AlN (aluminum nitride), point defect Au(Al), charge 0, spin 1, about C1 symmetry, nucleus: Al with 4 N at 1.87 to 1.89 Å, 3.22 Å from the atom with the most spin by HSE06 (remark: the isotropic part lacks core polarization) => principal ²⁷Al hyperfine coupling of smallest magnitude -6.62 MHz, intermediate-magnitude principal value of the ²⁷Al hyperfine tensor -7.41 MHz, aluminum-27 A-tensor principal value with the largest magnitude -7.90 MHz
alpha-alumina, (N(O) + Zr(Al)) complex, charge +1, spin 1/2, about C1 symmetry, nucleus: Al with 5 O at 1.86 to 2.00 Å and 1 N at 1.91 Å, 1.91 Å from the atom with the most spin by HSE06 (remark: the isotropic part lacks core polarization) => principal ²⁷Al hyperfine coupling of smallest magnitude -18.0 MHz, intermediate-magnitude principal value of the ²⁷Al hyperfine tensor -21.6 MHz, aluminum-27 A-tensor principal value with the largest magnitude -21.8 MHz